## monoclinic PdPt3Ge4 (Pm)
PET-OMAD-S (machine-learned potential) results
wavenumber of the lowest-lying optical phonon at the Brillouin zone centre (negative if imaginary): 55.15 cm^-1